Task: estimate the GGA-PBEsol result for BiLiO<sub>6</sub>Sn<sub>2</sub> (space group R3) (at a pressure of 2 GPa).
Answer: harmonic mean of the directional hole effective masses 1.640 m₀